DFT results

CuHgO4Pb2 in #123 | PBEsol+U | density of states within about 0.2 eV of the Fermi level 0.103 states/eV per atom
AgCoGe2 in #31 | DFT-r2SCAN | density of states within about 0.2 eV of the Fermi level 0.508 states/eV per atom
ZrTiN2 in R-3m, at 20 GPa | DFT-PBEsol | density of states within about 0.2 eV of the Fermi level 0.365 states/eV per atom
B5CMg3 in #38 | revPBE | density of states within about 0.2 eV of the Fermi level 0.152 states/eV per atom
delta-titanium(III) nitride | revTPSS | density of states within about 0.2 eV of the Fermi level 0.410 states/eV per atom | mean Fermi velocity 7.269 10⁵ m/s
NbSi4Ti2V in #47, (001) in-plane biaxial strain of +3%, no out-of-plane cell relaxation | PBE+SOC | density of states within about 0.2 eV of the Fermi level 0.632 states/eV per atom
TaCu in R-3m | WC | density of states within about 0.2 eV of the Fermi level 0.780 states/eV per atom
O3PbPd2 in #65, under 4 GPa pressure | DFT-PBEsol | density of states within about 0.2 eV of the Fermi level 0.647 states/eV per atom
Hf2NTe in #25 | DFT-PBE | density of states within about 0.2 eV of the Fermi level 0.478 states/eV per atom | mean Fermi velocity 3.645 10⁵ m/s
CHfNTi in #123 | AM05 | density of states within about 0.2 eV of the Fermi level 0.276 states/eV per atom | mean Fermi velocity 7.017 10⁵ m/s
AlLiNb2O6 in #25, under 8 GPa pressure | AM05 | density of states within about 0.2 eV of the Fermi level 0.372 states/eV per atom
copper dichloride (CuCl2) in #123 | DFT (LDA) | density of states within about 0.2 eV of the Fermi level 0.589 states/eV per atom | mean Fermi velocity 4.163 10⁵ m/s
GeMoSi in #65 | DFT-PBE | density of states within about 0.2 eV of the Fermi level 0.146 states/eV per atom
MoSi4Ti3 in #47, biaxially strained by -2.25% in the (010) plane | DFT-PBEsol | density of states within about 0.2 eV of the Fermi level 0.592 states/eV per atom | mean in-plane stress, positive in tension -7.538 GPa
Ga2Nb3Ta3 in #25 | WC | density of states within about 0.2 eV of the Fermi level 1.333 states/eV per atom
rutile niobium(IV) oxide in #136, under 6 GPa pressure | DFT-PBE | density of states within about 0.2 eV of the Fermi level 0.517 states/eV per atom
AgW3 in #10, (010) in-plane biaxial strain of +3%, no out-of-plane cell relaxation | AM05 | density of states within about 0.2 eV of the Fermi level 0.712 states/eV per atom | energy relative to the unstrained cell 51.28 meV/atom | mean in-plane stress, positive in tension 15.82 GPa
FMn2N in #166, in the unit cell of Fe2NF | DFT-PBEsol | density of states within about 0.2 eV of the Fermi level 0.955 states/eV per atom | mean Fermi velocity 2.058 10⁵ m/s | spin polarisation near the Fermi level 2.83 % | largest spin moment on one atom 1.865 μB
BiNbO6Sr2 in #123, under 10 GPa pressure | AM05 | density of states within about 0.2 eV of the Fermi level 0.133 states/eV per atom
TiS in P63/mmc | DFT-PBE | density of states within about 0.2 eV of the Fermi level 0.610 states/eV per atom | mean Fermi velocity 2.679 10⁵ m/s | energy relative to the R-3m structure -88.17 meV/atom
AlB2-type TiB2 in P6/mmm, at 16 GPa | PW91 | density of states within about 0.2 eV of the Fermi level 0.119 states/eV per atom
CNb2S MAX phase | DFT-PBEsol | density of states within about 0.2 eV of the Fermi level 0.416 states/eV per atom
AgGaSeTe in #156 | PBE+D3 | density of states within about 0.2 eV of the Fermi level 0.362 states/eV per atom | mean Fermi velocity 6.365 10⁵ m/s
CGe9 in #8, biaxially strained by -1.5% in the (010) plane | GFN1-xTB (tight binding) | density of states within about 0.2 eV of the Fermi level 0.081 states/eV per atom | energy relative to the unstrained cell 4.510 meV/atom | mean in-plane stress, positive in tension -2.099 GPa
CNZr2 in #123, biaxially strained by -1.2% in the (001) plane | DFT-PBEsol | density of states within about 0.2 eV of the Fermi level 0.253 states/eV per atom | mean Fermi velocity 7.946 10⁵ m/s
Mo2CB in R-3m | DFT-PBEsol | density of states within about 0.2 eV of the Fermi level 0.376 states/eV per atom | mean Fermi velocity 4.039 10⁵ m/s
PdTh2 in #140, in the unit cell of Th2Cu | DFT-r2SCAN (remark: doubtful) | density of states within about 0.2 eV of the Fermi level 1.032 states/eV per atom
Ca2MoO6Ti in #87 | rSCAN | density of states within about 0.2 eV of the Fermi level 0.321 states/eV per atom | spin polarisation near the Fermi level 79.38 %
HfNTi in #65, uniaxial ε_[010] = -3%, ε⊥ = 0 | DFT (LDA) | density of states within about 0.2 eV of the Fermi level 0.456 states/eV per atom
CuNiSb2 in #164 | DFT-r2SCAN | density of states within about 0.2 eV of the Fermi level 0.359 states/eV per atom | mean Fermi velocity 7.576 10⁵ m/s
AgAsClNi in #160, under 20 GPa pressure | DFT-r2SCAN | density of states within about 0.2 eV of the Fermi level 0.436 states/eV per atom | mean Fermi velocity 3.985 10⁵ m/s
NiPd in #166 | optB88-vdW | density of states within about 0.2 eV of the Fermi level 1.557 states/eV per atom | mean Fermi velocity 2.904 10⁵ m/s | spin polarisation near the Fermi level -75.58 % | largest spin moment on one atom 0.781 μB